Computed values

SevenNet-0 (machine-learned potential) run on Pd2AlCu (space group Pmma), 2 + 2 superlattice finished: shear modulus (Hill average) = 27.53 GPa, Young's modulus (Hill average) = 78.05 GPa, Poisson's ratio (Hill average) = 0.417, longitudinal speed of sound in a polycrystal = 4.652 km/s, transverse speed of sound in a polycrystal = 1.751 km/s, elastic Debye temperature = 245.3 K
r2SCAN run on LiSmTeSe (space group No. 160), superlattice with 1/1 periodicity (remark: doubtful: the run may have ended in a false, metastable or unconverged electronic or spin state) finished: density of states within about 0.4 eV of the Fermi level = 1.000 states/eV per atom, spin polarisation near the Fermi level = 70.05 %, largest spin moment on one atom = 5.126 μB
r2SCAN run on AlAs (space group P42/mnm) finished: median energy of the optical transitions = 4.866 eV
EAM (force field) run on FePdNi2 (space group P4/mmm) finished: volume = 12.3 Å³/atom
N12-SX run on Sr₂MnZnO₂SeS (space group No. 156), superlattice with 1/1 periodicity finished: theoretical band gap = 2.45 eV
AM05 run on cubic CaGeO3 perovskite (space group Pm-3m) finished: theoretical band gap = 0.63 eV
PBEsol run on Na2NiCuAs2 (space group P-6m2) finished: elastic constant C33 = 40.32 GPa, elastic constant C44 = 15.95 GPa, Poisson's ratio (Hill average) = 0.299, longitudinal speed of sound in a polycrystal = 4.214 km/s, transverse speed of sound in a polycrystal = 2.257 km/s, elastic Debye temperature = 277.9 K
PBEsol run on ordered Ba₀.₅Sr₀.₅C₂ (space group No. 8), superlattice with 1/1 periodicity finished: electron effective mass = 0.56 m_e